First-principles data

rev-vdW-DF2 run on HfTi3Si2Ge2 in Pm (remark: doubtful: it includes the strain energy of another functional's geometry) finished: formation energy from the elements = -0.7 eV per atom